First-principles data

r²SCAN+rVV10 gives monoclinic As1 Na2 Pr1 S2 Se2 (#4) an E_f of -1.32 eV/atom.

r²SCANh gives hexagonal F6 Na1 Nb3 O5 (#182) a high-frequency dielectric constant ε_∞ of 3.15, a minimum optical phonon frequency at q = 0 of 31 cm⁻¹ and a highest Γ-point phonon frequency including LO–TO splitting of 897 cm⁻¹.

strained cells' levels (r²SCAN, without spin-orbit coupling) gives Ba3MgTe2S3 (P21) a CBM deformation potential E_def of 2.3 eV.

r²SCAN+rVV10 predicts that In2AsP (P3m1) has a calculated bandgap of 0.57 eV.

r²SCAN+rVV10 gives monoclinic ordered LiIn1.75Al0.25GeSb (#3) a net magnetic moment μ of 0.00 μB/atom.

Boltzmann equation in PET-MAD, on a structure that the potential relaxed and DFT didn't predicts that orthorhombic Cu1 La1 O3 (#62) (temperature: 300) has a MLIP-BTE fraction of phonon thermal conductivity arising from intermode tunneling at room temperature of 4.68 %, a MLIP-BTE ratio of four-phonon to total scattering for heat-conducting modes at room temperature of 4.9 %, a thermal-conductivity-weighted median phonon mean free path at room temperature from the BTE with a machine-learning interatomic potential of 22.6 nm, an aa component of the lattice thermal conductivity tensor at room temperature (phonon Boltzmann equation, ML interatomic potential) of 4.87 W m⁻¹ K⁻¹, a lattice contribution to the thermal conductivity along b at room temperature (Boltzmann transport, ML interatomic potential) of 8.31 W m⁻¹ K⁻¹ and a c-axis phonon thermal conductivity κ_ph at room temperature (Boltzmann transport equation, MLFF) of 5.04 W m⁻¹ K⁻¹.

Eliashberg theory (on r²SCAN's linear response, with PBEsol's spin-orbit correction) gives trigonal Mg6 Sb1 Sn2 (#164) (spin-orbit: if heavy) a superconducting transition temperature from isotropic Eliashberg theory of 0.1 K, a superconducting transition temperature from anisotropic Eliashberg theory in r2SCAN, including any correction for spin-orbit coupling of 0.6 K, a dimensionless e-ph coupling constant of 0.42, an Allen-Dynes logarithmic average frequency ω_ln (r2SCAN, any SOC correction included) of 7.5 meV, a r2SCAN electronic specific heat coefficient γ, including any spin-orbit correction of 8.29 mJ/(mol K²) and a clean-limit London penetration depth (r2SCAN, with any spin-orbit correction) of 59 nm.

DD-RSH-CAM gives monoclinic C3 Ca7 F8 N6 (#12) a calculated bandgap of 7.00 eV.